GFN1-xTB (tight binding) run on WTiSSe₃ (space group P3m1, no. 156) (remark: doubtful: it relaxed to a cell whose proportions differ from the given one's by over 8%) finished: atomic volume = 18.3 Å3/atom
HSEsol run on CdPbTe₂ (space group P3m1, no. 156) finished: theoretical energy gap = 1.00 eV